DFT results

r²SCAN+D3(BJ)-ATM run on tetragonal ScHfTaO₆(1 0 0) surface in P4₂nm, t_film = 4.8 Å finished: calculated direct gap Eg,dir = 4.579 eV
MS-PBEl run on Pd, point defect Re_{Pd}, sublattice concentration 1/27 (remark: doubtful: it includes the strain energy of another functional's geometry) finished: substitution energy = -0.12 eV
HSE06 run on hexagonal Tb₂O₃ (remark: doubtful: the run may have ended in a false, metastable or unconverged electronic or spin state) finished: D(E) averaged from about 0.2 eV below to about 0.2 eV above EF = 0.791 states/eV per atom, spin polarization near the Fermi level = -100 %
HSE06 run on Y8ZnAl2 in C2/m, (100) surface, 8.8 Å film finished: workfunction = 3.23 eV